Calculated properties

α-cristobalite SiO2(101) with 4.9 Q3 silanols (single Si-OH) per nm², reaction O-Fe(C5H5)* + H2O → O-Fe(OH)* + CpH (co-reactant's ligand exchange; following O-H* + FeCp2 → O-Fe(C5H5)* + CpH; the grafted Fe is bonded to one O and one OH of the surface), surface cell area 1.63 nm²; HSE06-D3(BJ)//r2SCAN+rVV10 (remark: r2SCAN+rVV10 missed its lab check on barriers); E_a from an intermediate 0.76 eV; apparent barrier referenced to separated reactants -0.17 eV; reverse reaction barrier measured from an intermediate 0.78 eV; overall reaction barrier, maximum energy rise from any state to a subsequent state, including product desorption 1.51 eV